| Compound | Space group | Method | Mean density of states in a window of roughly ±0.2 eV centred on E_F [states/eV per atom] |
|---|---|---|---|
| Ti3NbSi2 | Fmm2, No. 42 | r2SCAN-L | 0.564 |